Calculated properties

With PET-OMat-S (machine-learned potential), we obtain for Al7RuNb2Ti2 (Imm2) a compression modulus of 130 GPa. Calculations on Al2NbW5 (Cmmm) with r2SCAN meta-GGA yield a compression modulus of 237 GPa. With SevenNet-0 (machine-learned potential), we obtain for PbZr3O (Cmcm) a compression modulus of 129 GPa. Calculations on Al6CrZr (P4/mmm) with r2SCAN meta-GGA (remark: doubtful) yield a compression modulus of 106 GPa. Calculations on InTiSc2 (P4/mmm) with PET-OMat-S (machine-learned potential) yield a compression modulus of 70 GPa. Calculations on Sr2BiSbO6 (C2/m) with SevenNet-l3i5 (machine-learned potential) yield a compression modulus of 123 GPa. With r2SCAN meta-GGA, we obtain for MoPt3 (P63/mmc) a compression modulus of 285 GPa. Calculations on CoRhMnGe (F-43m) with PET-OMat-S (machine-learned potential) yield a compression modulus of 181 GPa.